r2SCAN run on orthorhombic potassium strontium tantalum oxide KSr2TaO5 (Immm, no. 71) finished: elastic constant (C11) = 235 GPa, elastic constant (C12) = 35.5 GPa, elastic constant (C13) = 70.4 GPa, elastic constant (C22) = 158 GPa, elastic constant (C23) = 72.0 GPa, elastic constant (C33) = 227 GPa
r2SCAN run on tetragonal calcium lanthanum sulfide CaLa2S4 (I-42d, no. 122) finished: elastic constant (C11) = 133 GPa, elastic constant (C12) = 31.2 GPa, elastic constant (C13) = 38.5 GPa, elastic constant (C33) = 122 GPa, elastic constant (C44) = 30.3 GPa, elastic constant (C66) = 28.3 GPa
r²SCAN+rVV10 run on MoTe4Br (P-1) finished: elastic constant (C45) = -2.3 GPa, elastic constant (C46) = 0.3 GPa, elastic constant (C56) = -0.3 GPa
r2SCAN run on monoclinic Cu-Au-Ga compound CuAu5Ga4 (C2/m, no. 12) finished: elastic constant (C11) = 136 GPa, elastic constant (C12) = 96.8 GPa, elastic constant (C13) = 102 GPa, elastic constant (C22) = 94.8 GPa, elastic constant (C23) = 80.7 GPa, elastic constant (C33) = 191 GPa
r2SCAN run on orthorhombic Hf-Nb compound HfNb11 (Cmmm, no. 65) finished: elastic constant (C44) = 10.9 GPa, elastic constant (C55) = 11.3 GPa, elastic constant (C66) = 52.5 GPa
r2SCAN run on Ti3Mn8Ga (Cm) finished: elastic constant (C46) = 0.3 GPa
r2SCAN run on Hf2AuGa3 (Cm) finished: elastic constant (C11) = 191 GPa, elastic constant (C12) = 124 GPa, elastic constant (C13) = 69.3 GPa, elastic constant (C22) = 182 GPa, elastic constant (C23) = 136 GPa, elastic constant (C33) = 201 GPa
r2SCAN run on monoclinic Sc-Hf-Pt compound ScHf3Pt4 (Pm, no. 6) finished: elastic constant (C11) = 235 GPa, elastic constant (C12) = 168 GPa, elastic constant (C13) = 149 GPa, elastic constant (C22) = 257 GPa, elastic constant (C23) = 139 GPa, elastic constant (C33) = 181 GPa
r²SCAN+rVV10 run on monoclinic Y6Si2SbSe3 (C2/m, no. 12) finished: elastic constant (C46) = -9.3 GPa
r²SCAN+rVV10 run on orthorhombic zirconium telluride ZrTe3 (Cmcm, no. 63) (remark: elastically unstable) finished: elastic constant (C11) = 121 GPa, elastic constant (C12) = 8.5 GPa, elastic constant (C13) = 12.7 GPa, elastic constant (C22) = 44.6 GPa, elastic constant (C23) = 13.5 GPa, elastic constant (C33) = 80.3 GPa
r²SCAN+rVV10 run on orthorhombic BiSr2GeS5 (Cmc21, no. 36) finished: elastic constant (C11) = 129 GPa, elastic constant (C12) = 31.1 GPa, elastic constant (C13) = 32.2 GPa, elastic constant (C22) = 72.4 GPa, elastic constant (C23) = 33.8 GPa, elastic constant (C33) = 56.9 GPa
r²SCAN+rVV10 run on RbFeSe2 (C2/c) finished: elastic constant (C46) = -3.1 GPa